{"formula": "1T-tin(IV) selenide", "case": "two-dimensional structure, N = 3 layers", "xc": "PET-OMat-S+D3(BJ) (machine-learned potential)", "cleavage energy [J/m²]": 0.4}
{"formula": "InGaSe2", "sg": "Cm", "case": "sheet, 1 layer", "xc": "PBE+D3(BJ)", "cleavage energy [J/m²]": 0.3}
{"formula": "ordered WSe1.5Te0.5", "sg": "C2/m, No. 12", "case": "two-dimensional structure, 1L", "xc": "PBE+D3(BJ)", "cleavage energy [J/m²]": 0.6}
{"formula": "Hf2TiSnS8", "sg": "Cm, No. 8", "case": "two-dimensional structure, 1L", "xc": "PBE+D3(BJ)", "cleavage energy [J/m²]": 0.4}
{"formula": "ordered InSe0.5S0.5", "sg": "P-3m1, No. 164", "case": "two-dimensional structure, N = 3 layers", "xc": "PBE+D3(BJ)", "cleavage energy [J/m²]": 0.3}
{"formula": "indium(II) sulfide", "sg": "C2/m, No. 12", "case": "two-dimensional structure, N = 3 layers", "xc": "PET-OMat-S+D3(BJ) (machine-learned potential)", "cleavage energy [J/m²]": 0.6}
{"formula": "HfTaSe4", "sg": "P2/m", "case": "sheet, 2 layers", "xc": "PBE+D3(BJ)", "cleavage energy [J/m²]": 0.6}
{"formula": "β-molybdenum(IV) telluride", "case": "two-dimensional structure, N = 3 layers", "xc": "PBE+D3(BJ)", "cleavage energy [J/m²]": 0.6}
{"formula": "TiS2", "sg": "P-3m1", "case": "sheet, 1 layer", "xc": "PBE+D3(BJ)", "cleavage energy [J/m²]": 0.5}
{"formula": "CuNi2I6", "sg": "C2/m", "case": "sheet, 2 layers", "xc": "r²SCAN+rVV10", "remark": "not the ground state; doubtful: it includes the strain energy of another functional's geometry", "cleavage energy [J/m²]": 0.2}
{"formula": "InSb2S4Cl", "sg": "C2/m", "case": "sheet, 2 layers", "xc": "PET-OMAD-S+D3(BJ) (machine-learned potential)", "cleavage energy [J/m²]": 0.7}
{"formula": "MoPtS3Se", "sg": "Pm", "case": "sheet, 2 layers", "xc": "rVV10", "cleavage energy [J/m²]": 0.4}
{"formula": "FeNbTe3", "sg": "P21/m", "case": "sheet, 2 layers", "xc": "PBE+D3(BJ)", "cleavage energy [J/m²]": 0.6}
{"formula": "4H-gallium(II) selenide", "case": "two-dimensional structure, N = 2 layers", "xc": "LDA", "cleavage energy [J/m²]": 0.1}
{"formula": "WSSe", "sg": "R3m, No. 160", "case": "two-dimensional structure, N = 2 layers", "xc": "PET-OMAD-S+D3(BJ) (machine-learned potential)", "cleavage energy [J/m²]": 1.0}
{"formula": "WMoO6", "sg": "Pm", "case": "sheet, 2 layers", "xc": "rev-vdW-DF2", "cleavage energy [J/m²]": 0.3}